crystal  symmetry  case  method  remark  result
Sc₃ZrCo₈  R3m, rhombohedral  cadmium on the scandium site (Cd_Sc) (next to 12 Co, 1 Sc and 3 Zr), 1 in 9  DFT (r2SCAN)  -  ΔE_sub -3.80 eV
Ca₆SeTeS₄  C2, monoclinic  -  DFT (r2SCAN)  -  average bond length from Te to its 6 closest atoms 3.055 angstrom; average bond length from S to its 6 closest atoms 2.901 angstrom
AlPt₁₃Pd₂  Amm2, orthorhombic  middle pair  BEEF-vdW  doubtful: it includes the strain energy of another functional's geometry  pair binding energy (negative = bound) 0.315 eV
CaFeNiAs2  -  (100) film, about 8 Å thick  PBEsol+DMFT  not the ground state  largest long-lived d-shell local moment in the paramagnetic state 1.663 μ_B; largest instantaneous d-shell moment m_inst 2.180 μ_B; quasiparticle mass enhancement 2.772
YSc2Zn  P4/mmm  neutral Zn vacancy, 32-atom cell, from the pure elements  hybrid DFT (HSE06)  doubtful: it includes the strain energy of another functional's geometry  ΔEf 1.80 eV
GdVO₄  I4₁/a, tetragonal  (001)-oriented surface, 5.6 Å film  DFT (r2SCAN)  -  surface energy σ 0.79 J m⁻²
Zr₃RuRh₂  P3̄m1, trigonal  -  rMS-RPBEl  -  calculated band gap Eg 0.00 eV
PtSe₂  -  chlorine on the selenium site (Cl_Se) in a sheet, 12.5% Cl  DFT (PBEsol)  -  density of states N(E) averaged over approximately EF ± 0.4 eV 0.304 states/eV per atom
HfTi₂In  P4/mmm, tetragonal  -  rev-vdW-DF2  -  density of states N(E) averaged over approximately EF ± 0.4 eV 1.208 states/eV per atom
Ag  Fm-3m  Ru substituting for Ag, 1 in 27  SCAN+rVV10  doubtful  density of states N(E) averaged over approximately EF ± 0.4 eV 0.367 states/eV per atom
ordered Cd₀.₄Hg₀.₆Te  Imm2, orthorhombic  (100)-oriented surface, 4.6 Å film  PBEsol+D3  doubtful: it includes the strain energy of another functional's geometry  surface energy σ 0.38 J m⁻²
HfTiInAl  I4/mmm  -  DFT (r2SCAN)  -  transverse elastic wave velocity in the polycrystal 2.783 km/s; Debye temperature from elastic constants 346.8 K
Ti₃AlB₄  Pmmm, orthorhombic  neutral vacancy on the titanium sublattice (V_Ti) (12-fold site), 32-atom cell  DFT (r2SCAN)  -  density of states N(E) averaged over approximately EF ± 0.4 eV 0.368 states/eV per atom
Zn₃In₂Ge₃N₈  Cmm2, orthorhombic  neutral interstitial germanium (Geᵢ), 32-atom cell  DFT (PBEsol)  -  density of states N(E) averaged over approximately EF ± 0.4 eV 0.134 states/eV per atom
Y₄Rh₃Au  P4/mmm, tetragonal  lutetium on the yttrium site (Lu_Y) (13-fold site), 1 in 16  hybrid DFT (HSE06)  -  density of states N(E) averaged over approximately EF ± 0.4 eV 0.436 states/eV per atom
Y₂Pt₃ZnGa₄  C222, orthorhombic  gold on the platinum site (Au_Pt) (4-fold site), 1 in 9  optB88-vdW  -  density of states N(E) averaged over approximately EF ± 0.4 eV 0.503 states/eV per atom
YCuBi₂  P4/nmm, tetragonal  (100)-oriented surface, 6.7 Å film  PET-MAD-S 1.6 (machine-learned potential)  -  surface energy σ 0.73 J m⁻²
ScOCl  -  iodine on the chlorine site (I_Cl) in a sheet, 1 in 8  DFT (PBEsol)  doubtful  conduction band minimum below the vacuum level 3.93 eV
chalcopyrite CuBS₂  -  nickel on the copper site (Ni_Cu), 1 in 8  DFT (PBEsol)  -  net magnetic moment of the simulation cell (spin only) 1 μ_B; highest spin magnetic moment among all atomic sites 0.602 μ_B
Hf₃S₃Se₂Te  P3m1, trigonal  neutral sulfur-on-tellurium antisite (S_Te), 36-atom cell, from the pure elements  rVV10  -  ΔEf -1.45 eV
CrPO₅  P4/n, tetragonal  -  r²SCAN+rVV10  -  formation energy from the elements -2.15 eV atom⁻¹
Ca₃PdZn₈  C2/m, monoclinic  (100)-oriented surface, 13.1 Å film  r²SCAN+D3(BJ)-ATM  -  workfunction 3.28 eV
Ti₄Ir₃  P6₃/m, hexagonal  (101̄0)-oriented surface, 12.9 Å film  hybrid DFT (HSE06)  -  workfunction 3.72 eV
HfPd5Zn  P4/mmm  neutral Pd interstitial, 28-atom cell  DFT (PBEsol)  -  density of states N(E) averaged over approximately EF ± 0.4 eV 0.568 states/eV per atom